Simulation summary

With LAK on r2SCAN geometries, we obtain for an O atom (bonded to 2 In and 2 Zn; 3.87 Å from the defect) at two interstitial H from a split H2 (charge 0; as one H on metal and a hydroxyl; the metals nearest to either H are Zn at 1.7 Å, In at 2.1 Å, Zn at 2.5 Å, Zn at 2.5 Å and In at 2.7 Å) in a-InGaZnO$_4$ model prepared by cooling at 270 K/ps (remark: such values missed their lab check; a learned potential made the glass) an electric quadrupole coupling constant C_Q of the O-17 nucleus of 3.22 MHz.

With r2SCAN, we obtain for an O atom (bonded to 4 In at 2.11 to 2.53 Å) in amorphous In-Ga oxide (In:Ga = 2:1) (defect-free, quenched sample 4) (remark: such values missed their lab check; a learned potential made the glass) an electric quadrupole coupling constant C_Q of the O-17 nucleus of 2.72 MHz and an EFG asymmetry parameter η of 0.82.